First-principles data

Q: What does r2SCAN give for Ga3 Ge1 Mg1 N5 (C222₁)?
A: The magnetization M is 0.0 μB/atom.

Task: estimate the r2SCAN result for N2 Sc1 Zr1 (P4/mmm).
Answer: current spin polarisation (positive for majority spin) 0.00 %, ω_p,min over all directions 6.50 eV, maximum directional plasma frequency ω_p,max 6.55 eV, resistivity–mean free path product 11.1 10⁻¹⁶ Ω m², ρλ along the best axis 11.0 10⁻¹⁶ Ω m² and resistivity times electron mean free path along the axis where the product is largest 11.2 10⁻¹⁶ Ω m²

Q: What does r2SCAN+U give for WMoO4 (Cmmm)?
A: The computed smallest direct gap is 0.51 eV.

Q: What does r2SCAN give for the (101) surface of Pt3Al4Si4 (Ibam)?
A: The work function Φ is 4.8 eV.

Q: What does r2SCAN give for Na1 Ni4 O5 (P1̄)?
A: The magnetization M is 0.0 μB/atom.

Q: What does r2SCAN+rVV10 give for Te3 Ti1 (P2₁/m)?
A: The atomic volume is 27 Å³ per atom.

Q: What does r2SCAN+U give for Mg3 Ni4 O8 (R3̄m)?
A: The magnetization M is 0.0 μB/atom.

Q: What does PBEsol give for Ni1 Pb1 Ti1 (P4̄m2)?
A: The shear modulus of elasticity is 56 GPa and the Young's modulus (Y) is 146 GPa.